Calculated properties

At the r2SCAN+rVV10//rev-vdW-DF2 level, CoCl2 on the mixed cobalt/silicon-terminated CoSi (100) surface (remark: the same calculation in rev-vdW-DF2 missed its lab check; the slab's lower magnetic state isn't used) shows an E_ads (negative if bound) of -3.44 eV and an E_f [reference phases: Co(s), HCl(g), H2(g)] of -2.54 eV. According to ωB97M-V//ωB97X-D3(BJ), the gas-phase dissociation SeH(NMe2)⁺ → Se(NMe2)⁺ + H (remark: not checked against measurements) has a dissociation energy at 0 K of 2.76 eV. At the ωB97X-D3(BJ) level, gaseous TiPhCl3⁻ (doublet, anion of: trichloro(phenyl)titanium) shows a distance between the central Ti atom and a coordinating C atom of 2.109 Å, a shortest Ti–Cl bond length (central atom to ligand) of 2.288 Å, a maximum centre-to-ligand Ti–Cl distance of 2.296 Å, a smallest ∠(C–Ti–Cl) of 102 degrees, a maximum C-Ti-Cl angle of 107 degrees and a minimum bond angle θ(Cl–Ti–Cl) of 107 degrees. According to TASK on r2SCAN geometries, Zn-substituted InAs (F-43m, In-site dopant fraction 6.25%, dopant concentration 1.1×10²¹ cm⁻³) (periodic array of neutral dopants, at the undoped r2SCAN+rVV10 lattice, no spin-orbit coupling) (remark: the same calculation in HSE06 missed its lab check) has an absorption-edge blueshift of 0.571 eV, a free-hole optical mass m_opt of 0.488 mₑ and an unscreened free-carrier plasma energy of 1.77 eV.